Simulation summary

compound & method & remark & thermochemical threshold energy at 0 K [eV] \\
\hline
gas-phase ion-pair formation e⁻ + SiH3(NEtMe) → SiH3⁻ + NEtMe⁺ (rearranged) + e⁻ & B2GP-PLYP-D3(BJ)//ωB97X-D3(BJ) & not checked against measurements & 7.69 \\